PET-MAD-S 1.6 (machine-learned potential) predicts that Mo2As3 (C2/m) (+1.6% biaxial strain in the (001) plane, other dimensions held) has an energy relative to the unstrained cell of 7.298 meV/atom and a mean in-plane stress, positive in tension of 4.041 GPa.
MACE-MPA-0 (machine-learned potential) gives Cr₂FeGaN (P4/mmm) (biaxially strained by +2.4% in the (001) plane) an energy relative to the unstrained cell of 8.478 meV/atom and a mean in-plane stress, positive in tension of 4.590 GPa.
MACE-MPA-0 (machine-learned potential) predicts that LaYTa2O8 (C2) (-1% biaxial strain in the (001) plane) has an energy relative to the unstrained cell of 1.622 meV/atom and a mean in-plane stress, positive in tension of -2.016 GPa.
MACE-MPA-0 (machine-learned potential) predicts that Sr₂Pt₃AuGa₄ (P-4m2) (+2% (001) biaxial strain, out-of-plane dimension fixed) has an energy relative to the unstrained cell of 7.609 meV/atom and a mean in-plane stress, positive in tension of 2.826 GPa.
SevenNet-0+D3(BJ) (machine-learned potential) predicts that C₁₈H₈N₄O₂ (C2/m) (+2% [100] uniaxial strain) has an energy relative to the unstrained cell of 0.050 meV/atom and a uniaxial stress, positive in tension of 0.056 GPa.
MACE-MPA-0 (machine-learned potential) predicts that MgTiAg₄ (Cmmm) (+1.5% [100] uniaxial strain) has an energy relative to the unstrained cell of 1.776 meV/atom and a uniaxial stress, positive in tension of 2.122 GPa.
BEEF-vdW predicts that Ba3SrGe2O8 (Amm2) (+1.5% shear strain between [100] and [010]) has an energy relative to the unstrained cell of 0.515 meV/atom and a shear stress of 0.735 GPa.
r2SCAN meta-GGA gives Al₃Mo₂Cu (P4/mmm) (biaxially strained by -2% in the (001) plane) (remark: doubtful) an energy relative to the unstrained cell of 9.119 meV/atom.
PET-MAD-S 1.6 (machine-learned potential) gives BaAu (Pnma) (+0.75% [010] uniaxial strain) an energy relative to the unstrained cell of 0.160 meV/atom and a uniaxial stress, positive in tension of 0.209 GPa.
MACE-MPA-0 (machine-learned potential) gives Fe2Mo (P63/mmc) (+1.5% biaxial strain in the (11-20) plane, other dimensions held) an energy relative to the unstrained cell of 8.180 meV/atom and a mean in-plane stress, positive in tension of 6.638 GPa.
MACE-MPA-0 (machine-learned potential) predicts that TaCo₆Cu (P4/mmm) (+1% [001] uniaxial strain) has an energy relative to the unstrained cell of 0.428 meV/atom and a uniaxial stress, positive in tension of 1.240 GPa.
WC predicts that NaBrF₂ (R-3m) (biaxially strained by -1.2% in the (0001) plane) has an energy relative to the unstrained cell of 0.611 meV/atom and a mean in-plane stress, positive in tension of -0.461 GPa.
DFT (PBEsol) gives BaZnO2 (P3121) (-2.4% biaxial strain in the (10-10) plane) an energy relative to the unstrained cell of 7.769 meV/atom and a mean in-plane stress, positive in tension of -3.045 GPa.
CHGNet 0.3.0 (machine-learned potential) gives La4As2SSe2 (C2/m) (-2% uniaxial strain along [010]) an energy relative to the unstrained cell of 1.827 meV/atom and a uniaxial stress, positive in tension of -0.940 GPa.
DFT (PBEsol) gives SrCu2Se4 (I41/a) (+1.2% biaxial strain in the (001) plane) an energy relative to the unstrained cell of 0.651 meV/atom and a mean in-plane stress, positive in tension of 0.267 GPa.
EAM (force field) predicts that Co₄PdCu (P-6) (under uniaxial strain of +1.6% in the [11-20] direction, other dimensions fixed) has an energy relative to the unstrained cell of 2.154 meV/atom and a uniaxial stress, positive in tension of 3.560 GPa.